## tetragonal RuMg3 [I4/mmm]
r²SCAN+SOC results
D(E) averaged from about 0.2 eV below to about 0.2 eV above EF: 0.657 states/eV per atom

## Ti3Ru2Au [P4/mmm]
WC results
D(E) averaged from about 0.2 eV below to about 0.2 eV above EF: 0.794 states/eV per atom

## Y2HfGa2, (100) film, about 14 Å thick (on the ordered crystal's own axes)
optB88-vdW results
D(E) averaged from about 0.2 eV below to about 0.2 eV above EF: 1.065 states/eV per atom

## Zr3Fe2Au [P4/mmm]
r2SCAN results
D(E) averaged from about 0.2 eV below to about 0.2 eV above EF: 0.623 states/eV per atom

## (110)-oriented tetragonal MoTa surface [I4/mmm], 14.4 Å thick film
r²SCAN+SOC results
D(E) averaged from about 0.2 eV below to about 0.2 eV above EF: 0.832 states/eV per atom

## Co, (0001)-oriented film, ~15 Å thick, outermost Co replaced by Cu
PBEsol results
D(E) averaged from about 0.2 eV below to about 0.2 eV above EF: 0.889 states/eV per atom
highest spin magnetic moment among all atomic sites: 1.831 μ_B

## tetragonal Ru3MnV2 [P4/mmm]
r2SCAN results
remark: not the ground state
D(E) averaged from about 0.2 eV below to about 0.2 eV above EF: 0.593 states/eV per atom
spin polarization near the Fermi level: 21.65 %
highest spin magnetic moment among all atomic sites: 3.973 μ_B

## hexagonal NiLaGe [P6_3/mmc]
PBEsol results
D(E) averaged from about 0.2 eV below to about 0.2 eV above EF: 1.065 states/eV per atom
polycrystalline shear modulus in the Voigt-Reuss-Hill approximation: 28.56 GPa
Hill Young's modulus EH: 77.90 GPa
C11: 144.2 GPa
C12: 96.36 GPa
C13: 68.61 GPa